| formula | symmetry | functional | result |
|---|---|---|---|
| C10H6N2O4 | C2/c, No. 15 | r²SCAN+rVV10 | C 2p orbital occupancy per atom 2.6; barycentre of the filled part of the C 2p band referenced to the valence band edge E_v -4.74 eV; H 1s orbital occupancy per atom 0.7; barycentre of the filled part of the H 1s band referenced to the valence band edge E_v -5.72 eV; O 2p orbital occupancy per atom 4.5; barycentre of the filled part of the O 2p band referenced to the valence band edge E_v -3.21 eV |
| Ba4Te3Br2 | C2/m, No. 12 | r²SCAN+rVV10 | Ba 5p orbital occupancy per atom 6.0; barycentre of the filled part of the Ba 5p band referenced to the valence band edge E_v -12.49 eV; Te 5s orbital occupancy per atom 1.9; barycentre of the filled part of the Te 5s band referenced to the valence band edge E_v -8.98 eV; Te 5p orbital occupancy per atom 5.4; barycentre of the filled part of the Te 5p band referenced to the valence band edge E_v -0.63 eV |